Task: estimate the r²SCAN+U shifted to the HSE06 gap result for CaCrGe₂O₆ [P2₁/c, monoclinic].
Answer: refractive index at 589 nm (perpendicular to the ab plane) 1.89, refractive index at 589 nm (along b) 1.95 and refractive index at 589 nm (along a) 1.97

Task: estimate the r2SCAN meta-GGA result for Ti(SO4)2 [R3].
Answer: electrons per atom (filled shells, Ti 3d) 2.0, band centre from the valence band top (filled shells, Ti 3d) -4.21 eV, electrons per atom (filled shells, S 3p) 1.2, band centre from the valence band top (filled shells, S 3p) -6.13 eV, electrons per atom (filled shells, O 2p) 4.8 and band centre from the valence band top (filled shells, O 2p) -2.96 eV

Task: estimate the r2SCAN meta-GGA result for AgAu₄Zn₂Al [R3̄m, rhombohedral].
Answer: permittivity at 633 nm (ε1) -15 and permittivity at 633 nm (ε2) 17

Task: estimate the r2SCAN meta-GGA result for Ca₂Pt₃AuSi₄ [P4̄m2, tetragonal].
Answer: mean Bader basin volume (Ca) 13.0 Å³, mean Bader basin volume (Pt) 25.6 Å³, mean Bader basin volume (Au) 22.5 Å³ and mean Bader basin volume (Si) 13.1 Å³

Q: What does r2SCAN meta-GGA give for PtAgZn₄ [C2/m, monoclinic]?
A: The plasma frequency is 7.08 eV, the rms Fermi velocity is 10.5 ×10⁵ m/s, the resistivity times mean free path is 10.9 ×10⁻¹⁶ Ω m², the lowest plasma frequency is 6.27 eV, the highest plasma frequency is 7.80 eV and the resistivity times mean free path along best axis is 9.28 ×10⁻¹⁶ Ω m².

Task: estimate the r²SCAN+rVV10 result for the Mössbauer hyperfine parameters of 121Sb in EuBiSb [Cmcm, orthorhombic].
Answer: isomer shift against InSb (Sb) -1.13 mm/s, quadrupole coupling (Sb) 15.83 mm/s, field gradient Vzz (Sb) -36.1 ×10²¹ V/m² and field gradient's asymmetry (Sb) 0.38

Q: What does r2SCAN meta-GGA give for LaTaN₂ [R3̄m, rhombohedral]?
A: The states at the Fermi level per eV per atom of its element (La 5d) is 0.38, the states at the Fermi level per eV per atom of its element (La 4f) is 0.13, the states at the Fermi level per eV per atom of its element (Ta 5d) is 0.68 and the states at the Fermi level per eV per atom of its element (N 2p) is 0.093.

Task: estimate the r²SCAN+rVV10 shifted to the HSE06 gap result for K₂CeAcSe₄ [P2/m, monoclinic].
Answer: refractive index at long wavelengths 2.04, electronic permittivity 4.17, refractive index at 589 nm 2.10, birefringence at long wavelengths 0.095, birefringence at 589 nm 0.109 and Abbe number 24

Q: What does r2SCAN meta-GGA give for Ba3CdNb2O9 [P-3m1]?
A: The mean Bader basin volume (Ba) is 22.5 Å³, the mean Bader basin volume (Cd) is 13.1 Å³, the mean Bader basin volume (Nb) is 8.9 Å³ and the mean Bader basin volume (O) is 13.4 Å³.

Task: estimate the HSE06 hybrid DFT result for SrPbSiS₄ [P2₁/m, monoclinic].
Answer: calculated least direct gap 3.09 eV, calculated band gap with spin-orbit coupling 2.65 eV and calculated least direct gap with spin-orbit coupling 2.73 eV

Q: What does r²SCAN+rVV10 give for Ge₄SiSe₆ [Cc, monoclinic]?
A: The electron mass (at 2° from [10−1]) is 1.0 m_e, the electron mass (at 16° from [101]) is 3.0 m_e and the electron mass (along b) is 5.5 m_e.

Task: estimate the r2SCAN meta-GGA result for Ti6PdAu [Pm-3].
Answer: shear modulus 63.1 GPa, Young's modulus 165 GPa, Poisson ratio 0.31, density 7.52 g/cm³, hydrostatic bulk modulus 142 GPa and universal anisotropy index 0.17

Q: What does r2SCAN meta-GGA give for Ti₆Mo₂Zn [C2/m, monoclinic]?
A: The Curie temperature is 299 K, the mean field temperature is 461 K, the Curie Weiss temperature is 461 K and the magnon bandwidth is 358 meV.

Q: What does r2SCAN meta-GGA give for RuAuAl₂ [Cmmm, orthorhombic]?
A: The reflectance (450 nm) is 36 %, the reflectance (550 nm) is 42 %, the reflectance (633 nm) is 54 % and the reflectance (650 nm) is 56 %.

Q: What does r2SCAN meta-GGA give for Ti₁₁Ir₄Zn₉ [Cmmm, orthorhombic]?
A: The electrons per atom (filled shells, Ti 3d) is 3.1, the band centre from the Fermi level (filled shells, Ti 3d) is -1.85 eV, the electrons per atom (filled shells, Ir 5d) is 8.0, the band centre from the Fermi level (filled shells, Ir 5d) is -3.64 eV, the electrons per atom (filled shells, Zn 3d) is 9.9 and the band centre from the Fermi level (filled shells, Zn 3d) is -7.26 eV.

Task: estimate the r²SCAN+rVV10 shifted to the HSE06 gap result for RbTlCaBr₆ [P3̄1c, trigonal].
Answer: refractive index at 589 nm (across c) 1.97 and refractive index at 589 nm (along c) 1.93

Task: estimate the r2SCAN meta-GGA result for Sc₄SnC₂Te [P6̄m2, hexagonal].
Answer: nearest neighbours (Sc–C) 2.32 Å, nearest neighbours (Sc–Te) 2.97 Å and nearest neighbours (Sc–Sn) 3.15 Å

Q: What does r²SCAN+rVV10 give for C₁₄H₁₈Cl₂N₂O₂Pd [P2₁/c, monoclinic]?
A: The nearest neighbours (N–H) is 1.02 Å, the nearest neighbours (H–C) is 1.08 Å, the nearest neighbours (C–O) is 1.36 Å, the nearest neighbours (C–C) is 1.38 Å, the nearest neighbours (N–Pd) is 2.06 Å and the nearest neighbours (H–Cl) is 2.28 Å.

Task: estimate the r2SCAN meta-GGA result for TaNbCrRu [F-43m].
Answer: states at Fermi level with spin-orbit coupling 0.30 per eV per atom and cohesive energy with spin-orbit coupling 6.07 eV/atom

Task: estimate the r²SCAN+rVV10 result for W₃Te₄ [R3̄, rhombohedral].
Answer: colour CIELAB (L*) 68, colour CIELAB (a*) 0.00, colour CIELAB (b*) 4 and colour CIELAB (C*) 4

Task: estimate the r2SCAN meta-GGA result for La₂Cu₃GaGe₄ [P4̄m2, tetragonal].
Answer: resistivity times mean free path along worst axis 80.5 ×10⁻¹⁶ Ω m²

Task: estimate the r²SCAN+rVV10 result for C₁₉H₃Cl₉N₂S₂ [P1̄, triclinic].
Answer: electrons per atom (filled shells, S 3p) 3.8, band centre from the valence band top (filled shells, S 3p) -3.64 eV, electrons per atom (filled shells, Cl 3p) 5.0 and band centre from the valence band top (filled shells, Cl 3p) -3.61 eV

Q: What does r²SCAN + SOC give for C12H6N2O4Pb [Pmn21]?
A: The r2SCAN gap with the coupling is 2.24 eV.

Task: estimate the r2SCAN meta-GGA result for Sc₃₉N₃₄ [P3̄m1, trigonal].
Answer: formation energy -2.03 eV per atom

Task: estimate the r2SCAN meta-GGA result for AgZn₁₄Al [Amm2, orthorhombic].
Answer: states at the Fermi level 0.21 per eV per atom

Q: What does r2SCAN meta-GGA give for Na2Cu2MnTe4 [C2/m]?
A: The mean Bader basin volume (Na) is 10.4 Å³, the mean Bader basin volume (Cu) is 14.9 Å³, the mean Bader basin volume (Mn) is 13.3 Å³ and the mean Bader basin volume (Te) is 40.1 Å³.

Task: estimate the r²SCAN+rVV10 result for TlIBr [I4/mmm, tetragonal].
Answer: electron density of states mass 0.97 m_e, effective density of conduction states at 300 K 2.4e+19 per cm³, distance to the next conduction band 2.05 eV, hole mass 2.3 m_e, hole density of states mass 8.1 m_e and effective density of valence states at 300 K 5.8e+20 per cm³

Q: What does r2SCAN meta-GGA give for NdPdSn [P6̄2m, hexagonal] (remark: metallic, and in good metals electrons carry most of the heat)?
A: The bulk over shear modulus is 2.11, the longitudinal sound speed is 4.19 km/s, the transverse sound speed is 2.26 km/s, the mean sound speed is 2.52 km/s, the Debye temperature is 264 K and the minimum lattice thermal conductivity is 0.60 W/(m K).

Q: What does r2SCAN meta-GGA give for Ta₄Sb [I4/m, tetragonal]?
A: The mean interband ε2 from 800 to 2500 nm is 44.

Q: What does r2SCAN meta-GGA give for KPuP2S7 [P21/c]?
A: The elastic constant (C44) is 14.2 GPa, the elastic constant (C55) is 12.0 GPa, the elastic constant (C66) is 6.6 GPa, the elastic constant (C15) is -0.6 GPa, the elastic constant (C25) is 1.2 GPa and the elastic constant (C35) is -0.4 GPa.

Q: What does r2SCAN meta-GGA give for Y₈IrGa₂ [C2/m, monoclinic]?
A: The unscreened plasma energy of free electrons is 1.74 eV, the least unscreened plasma energy over polarisations is 1.60 eV, the lowest plasmon is 12.67 eV, the plasmonic quality −ε1/ε2 at 633 nm is 0.07, the sunlight absorbed by an opaque piece is 45 % and the daylight through a 10 nm film is 29 %.

Task: estimate the r2SCAN meta-GGA result for ScRhO₃ [Cmcm, orthorhombic].
Answer: formation energy -2.33 eV per atom